Within optB88-vdW, S_{Se} (site 2 of 4) in SnZrHf₂Se₈ (P2/m) (1 of 16 replaced) (remark: doubtful: it includes the strain energy of another functional's geometry) is found to have a ΔE_sub of -0.54 eV.
Ru_{Sn} in cubic SnBaO₃ (1 of 8 replaced) was studied in HSE06 (remark: doubtful: it includes the strain energy of another functional's geometry), where its ΔE_sub equals 2.34 eV.
Within HSE06, Bi substituting for Se (next to 1 Ta and 2 W) in Ta2NbWSe8 (Pmm2) (1 in 16) (remark: doubtful: it includes the strain energy of another functional's geometry) is found to have a ΔE_sub of 2.21 eV.
Ge_{As} (site 2 of 2) in Mo₃Cs₂As₃ (P-6m2) (1 of 12 replaced) was studied in r²SCAN+SOC (remark: doubtful: it includes the strain energy of another functional's geometry), where its ΔE_sub equals 1.23 eV.
Rh_{Mg} in wurtzite MgTe (1 of 18 replaced) was studied in r2SCAN, where its ΔE_sub equals 3.31 eV.
Within PBEsol, As_{Te} (site 2 of 3) in ZnCd₂Mg₃Te₆ (P-4m2) (1 of 24 replaced) (remark: doubtful) is found to have a ΔE_sub of 1.70 eV.
Ga_{Ge} (next to 4 Ir and 5 Ni) in Ni₃IrGe₂ (Pmc2₁) (1 of 8 replaced) was studied in HSE06, where its ΔE_sub equals -0.06 eV.
Within r²SCAN+D3(BJ), N_{Se} in 1T-VSe₂ (1 of 18 replaced) (remark: doubtful: it includes the strain energy of another functional's geometry) is found to have a ΔE_sub of 0.55 eV.
Zr_{Hf} in TaHfN₂ (P-3m1) (1 of 9 replaced) was studied in r2SCAN, where its ΔE_sub equals -0.16 eV.
Within rMS-RPBEl, Nb_{Sb} in CuSbS (Pnma) (1 of 8 replaced) (remark: doubtful: it includes the strain energy of another functional's geometry) is found to have a ΔE_sub of 1.23 eV.
Within HSE06, N_{S} (next to 3 In and 1 Rh) in In₂RhS₄ (Imma) (1 of 16 replaced) is found to have a ΔE_sub of 1.78 eV.
Within PET-OMat-S (machine-learned potential), Bi_{Hg} in stannite-type HgCu₂SiTe₄ (1 of 5 replaced) is found to have a ΔE_sub of 0.87 eV.
Within r2SCAN, Si_{Te} in kesterite ZnCu₂GeTe₄ (1 of 16 replaced) is found to have a ΔE_sub of 1.81 eV.
Ge_{Ga} in Al₃Ga₂N₅ (Imm2) (1 of 10 replaced) was studied in r2SCAN, where its ΔE_sub equals 2.87 eV.
Within HSE06, Zr_{Ta} in W₇Ta (P-4m2) (1 of 4 replaced) (remark: doubtful: it includes the strain energy of another functional's geometry) is found to have a ΔE_sub of 0.94 eV.
Within vdW-DF2, P_{N} in NiCN₂ (Cmcm) (1 of 16 replaced) (remark: doubtful: it includes the strain energy of another functional's geometry) is found to have a ΔE_sub of 1.58 eV.
Within PET-OMat-S (machine-learned potential), Ru_{Ir} (site 1 of 2) in Al₂NiIr₂MnTi₂ (P-4m2) (1 of 8 replaced) is found to have a ΔE_sub of 0.65 eV.
Zn_{Au} in AuIr₂Sc₄ (R-3m) (1 of 4 replaced) was studied in HSE06, where its ΔE_sub equals 0.91 eV.
Within r²SCAN+SOC, P substituting for Si (site 6 of 9) in Si (P21/m) (1 in 36) (remark: doubtful: it includes the strain energy of another functional's geometry) is found to have a ΔE_sub of 0.28 eV.
I substituting for Br (next to 1 Bi) in Cs3Bi2Br9 (P-3m1) (1 in 18) was studied in PET-OMat-S (machine-learned potential), where its ΔE_sub equals 0.43 eV.
Zn substituting for In (site 2 of 5) in In5Al2P7 (P1) (1 in 10) was studied in r²SCAN+D3(BJ)-ATM, where its ΔE_sub equals 0.86 eV.
Zr substituting for Hf (site 1 of 2) in CaHf3Pd12 (P4/mmm) (1 in 6) was studied in optPBE-vdW, where its ΔE_sub equals 0.19 eV.
Cu_{Sn} in SnPb₃S₄ (Pm) (1 of 4 replaced) was studied in vdW-DF2 (remark: doubtful: it includes the strain energy of another functional's geometry), where its ΔE_sub equals 1.53 eV.
S substituting for O (6-fold site) in RbSr2BiO5 (Immm) (1 in 20) was studied in r2SCAN, where its ΔE_sub equals 3.85 eV.
Ca substituting for Nb in NbRu2Al (Fm-3m) (1 in 8) was studied in WC (remark: doubtful: it includes the strain energy of another functional's geometry), where its ΔE_sub equals 2.66 eV.
Ti_{Ca} in NiCaAsN (P4/nmm) (1 of 8 replaced) was studied in PBEsol, where its ΔE_sub equals 0.52 eV.
Bi_{S} (site 4 of 4) in HgCd₄S₄Se (P1) (1 of 12 replaced) was studied in PBEsol (remark: doubtful), where its ΔE_sub equals 2.34 eV.
Cd_{In} (site 1 of 2) in GaInAs₂ (Pmm2) (1 of 6 replaced) was studied in LDA (remark: doubtful: it includes the strain energy of another functional's geometry), where its ΔE_sub equals 0.76 eV.
Sn substituting for Ga in IrGa4Al (I4/mcm) (1 in 16) was studied in PBEsol, where its ΔE_sub equals 0.07 eV.
Cl_{Br} (next to 3 Mn) in FeMnBr₄ (R-3m) (1 of 16 replaced) was studied in rVV10 (remark: doubtful), where its ΔE_sub equals -0.34 eV.
Within PET-OMat-S (machine-learned potential), Pt_{Mg} in cubic Mg₂Si (1 of 16 replaced) is found to have a ΔE_sub of -0.17 eV.
Within PBEsol, Pt_{Ga} in Ga₂Se₂Te (I4₁md) (1 of 16 replaced) is found to have a ΔE_sub of 2.21 eV.